crystal; space group; system; method; remark; result; measured
L12 Pt3Ga; Pm-3m; (1 1 0) surface; r²SCAN; -; work function 5.05 eV; -
WB2; R-3m; -; r²SCAN; -; "density 12.46 g/cm³; cohesive energy 7.12 eV/atom; states at Fermi level 0.30 per eV per atom"; WB2 (phase not stated): density 13 g/cm³
Ac3Ag3As4; I-43d; -; r²SCAN; -; "density 8.47 g/cm³; cohesive energy 3.96 eV/atom"; -
Li2CuVS4; P-42m; temperature: 600, phases: crystal; r²SCAN; -; volume of the crystal at 600 K, by ab initio dynamics 24.61 Å³ per atom; -
Ti6Si2P; P-62m; -; r²SCAN; -; net moment 0.00 μB/atom; -
CaPb3TeS3; Pm-3m; -; r²SCAN; -; "density 6.48 g/cm³; energy above competing phases 112 meV/atom; cohesive energy 3.67 eV/atom"; -
SrWO4; P21/c; (1 1 0) surface; r²SCAN; perhaps lowered by a distortion; surface energy 0.38 J/m2; -
pyrochlore Lu2Ti2O7; -; wavelength: 193; HSE06 with independent particles, at long wavelengths; -; "long-wave refractive index by independent particles on HSE06's bands 2.14; long-wave birefringence by independent particles on HSE06's bands 0.000"; -